First-principles data

crystal; symmetry; theory; remark; energy of mixing from CdZnTe2 and CdZnSe2 in the R3m structure [meV/atom]
ordered Cd0.5Zn0.5Te0.5Se0.5; No. 160; MACE-MPA-0+D3(BJ) (machine-learned potential); doubtful: the cell and its end members may not have kept one structure; 58.92
ordered Cd0.5Zn0.5Te0.75Se0.25; No. 160; DFT-LDA; doubtful: the cell and its end members may not have kept one structure; 33.41